When Ca3Pt2Sr [Pmc2_1] is calculated with DFT-r2SCAN, the real permittivity ε′ at 633 nm is -8.9 and the Im(ε) at 633 nm is 12.

We ran r2SCAN+rVV10 on Ag2MgInTe4 [I-4] and found that its real permittivity ε′ at 633 nm is 6.2 and its Im(ε) at 633 nm is 0.77.

When Cu2Sn3 [P6_3/mmc] is calculated with DFT-r2SCAN, the real permittivity ε′ at 633 nm is -27 and the Im(ε) at 633 nm is 22.

When Ga2In2Sn [P4/mbm] is calculated with DFT-r2SCAN, the real permittivity ε′ at 633 nm is -40 and the Im(ε) at 633 nm is 22.

When FeTa2W [P4/mmm] is calculated with DFT-r2SCAN, the real permittivity ε′ at 633 nm is 6.6 and the Im(ε) at 633 nm is 26.

When CaMgPd6 [P4/mmm] is calculated with DFT-r2SCAN, the real permittivity ε′ at 633 nm is -2.7 and the Im(ε) at 633 nm is 16.

We ran DFT-r2SCAN on Ag4La5Pt [P4/mmm] and found that its real permittivity ε′ at 633 nm is -0.91 and its Im(ε) at 633 nm is 12.

We ran r2SCAN+rVV10 on Bi12Rh4Sr [Im-3] and found that its real permittivity ε′ at 633 nm is -0.32 and its Im(ε) at 633 nm is 33.